{"compound": "K2SnCl2F4", "space_group": "I4/mmm", "method": "r2SCAN meta-GGA", "calculated band gap Eg [eV]": 5.20}
{"compound": "NaSr2PuTe4", "space_group": "P2/m", "method": "HSE06 hybrid DFT", "calculated band gap Eg [eV]": 1.63}